Simulation summary

Within PBEsol, KSrRhF6 [P312] (+1.5% biaxial strain in the (11-20) plane, other dimensions held) is found to have a mean electronic relative permittivity of 2.388 and a long-wavelength refractive index (mean over directions) of 1.545. K2RuO2Cl4 [I4/mmm] was studied in r2SCAN, where its mean electronic relative permittivity equals 3.046 and its long-wavelength refractive index (mean over directions) equals 1.745. InAl3PAs3 [Pmm2] (-3% uniaxial strain along [010]) was studied in PBEsol (remark: doubtful), where its mean electronic relative permittivity equals 10.10 and its long-wavelength refractive index (mean over directions) equals 3.178. Within PBEsol, Mg2HgZnTe4 [Pmm2] (remark: doubtful) is found to have a mean electronic relative permittivity of 8.173 and a long-wavelength refractive index (mean over directions) of 2.859.